We ran r²SCAN on the (101̄) face of Mg₂O₅Te (C2/c) and found that its surface energy is 1.16 J/m².
We ran r²SCAN on BMn₅Pd₁₅ (P4/mmm) and found that its shear modulus is 55 GPa and its Young's modulus is 149 GPa.
We ran r2SCAN+rVV10 on the (001) surface of AgCu2PSe4 (I-42m) (remark: may be polar) and found that its surface energy is 0.79 J/m².
When Al₁₀MgO₁₆ (Cm) is calculated with r²SCAN, the theoretical band gap is 5.07 eV.
We ran HSEsol on BaO₆W₂ (C2/m) and found that its energy of formation is -2.44 eV per atom.
When the neutral Mn vacancy in Mg₃MnTe₄ (Pmn2₁) (Mn-rich growth conditions) is calculated with r2SCAN+rVV10, the defect formation energy is 3.41 eV.
When Ba2NbN3 (C2/c) is calculated with the study of doping limits (r2SCAN, against HSE06's band edges), the n-type doping limit below the conduction-band bottom is -0.46 eV and the p-type doping limit above the valence-band top is 0.79 eV.
We ran r²SCAN on Co₅Ga₄Mn (P4/mmm) and found that its mean energy of a set of vacancies is 0.57 eV.